Computed values

With mBEEF, we obtain for a (001)-oriented monoclinic Pd$_{8}$AuZn$_{2}$ surface (space group C2/m) (t$_{film}$ = 11.8 Å) a density of states within about 0.2 eV of the Fermi energy of 0.800 states/eV per atom. Calculations on a (11$\bar{2}$0)-oriented hexagonal GdGa$_{2}$ surface (space group P6/mmm) (t$_{film}$ = 6.3 Å) with PBEsol+SOC yield a density of states within about 0.2 eV of the Fermi energy of 0.998 states/eV per atom, a highest spin magnetic moment among all atomic sites of 6.806 μ_B and a largest single-atom μ$_{orb}$ (magnitude) of 0.129 μ_B.